DFT results

Q: What does r²SCAN give for NbZn$_2$Ga (P4/mmm)?
A: The net magnetic moment μ is 0.0 μB per atom.

Q: What does r²SCAN give for V6OsSi (Pm-3)?
A: The net magnetic moment μ is 0.0 μB per atom.

Task: estimate the PBE result for TcSi (Pm$\bar{3}$m).
Answer: net magnetic moment μ 0.0 μB per atom

Task: estimate the r2SCAN+rVV10 result for Ho$_2$CdSb$_4$ (P$\bar{4}$m2) (remark: 4f moments left out).
Answer: net magnetic moment μ 0.0 μB per atom

Q: What does r²SCAN give for LuYRh$_2$ (Fm$\bar{3}$m)?
A: The net magnetic moment μ is 0.0 μB per atom.

Task: estimate the r2SCAN+rVV10 result for RbC$_2$H (P4/nmm).
Answer: net magnetic moment μ 0.0 μB per atom

Q: What does r²SCAN give for Cs$_2$CaSiO$_4$ (Pca2$_1$)?
A: The net magnetic moment μ is 0.0 μB per atom.

Q: What does r²SCAN give for YBi(BO$_3$)$_2$ (R32)?
A: The net magnetic moment μ is 0.0 μB per atom.

Q: What does r²SCAN give for CuPS (C222$_1$)?
A: The net magnetic moment μ is 0.0 μB per atom.

Q: What does r²SCAN give for Tc$_2$PH (P6$_3$/mmc)?
A: The net magnetic moment μ is 0.0 μB per atom.

Q: What does HSE06+D3 give for (NO)(ClF$_4$) (I4cm)?
A: The net magnetic moment μ is 0.0 μB per atom.

Q: What does r²SCAN give for ThCoAsN (P4/nmm) (remark: the magnetic order is undecided)?
A: The net magnetic moment μ is 0.2 μB per atom.

Task: estimate the r²SCAN result for LiAl$_4$ (P$\bar{3}$m1).
Answer: net magnetic moment μ 0.0 μB per atom

Task: estimate the r2SCAN+rVV10 result for Ga$_3$PTe$_3$ (Pc).
Answer: net magnetic moment μ 0.0 μB per atom

Q: What does r²SCAN give for LiIn$_2$ (I4/mmm)?
A: The net magnetic moment μ is 0.0 μB per atom.

Q: What does r2SCAN+rVV10 give for Hf$_3$ZnN (Cmcm)?
A: The net magnetic moment μ is 0.0 μB per atom.

Task: estimate the rev-vdW-DF2 result for La$_2$PtI$_2$ (R$\bar{3}$m).
Answer: net magnetic moment μ 0.0 μB per atom

Q: What does optB86b-vdW give for SbTe$_3$ (R$\bar{3}$m)?
A: The net magnetic moment μ is 0.0 μB per atom.

Task: estimate the r²SCAN result for NaSn$_2$ (P6/mmm).
Answer: net magnetic moment μ 0.0 μB per atom

Task: estimate the r²SCAN result for CaB4O7 (Pmn21).
Answer: net magnetic moment μ 0.0 μB per atom

Task: estimate the r²SCAN result for La$_2$PI (R$\bar{3}$m).
Answer: net magnetic moment μ 0.0 μB per atom

Q: What does rev-vdW-DF2 give for TaMoS$_4$ (Pmma)?
A: The net magnetic moment μ is 0.0 μB per atom.

Task: estimate the r²SCAN result for MoAl5 (R32).
Answer: net magnetic moment μ 0.0 μB per atom

Q: What does r²SCAN give for LaAgTi2O6 (Fm-3m)?
A: The net magnetic moment μ is 0.0 μB per atom.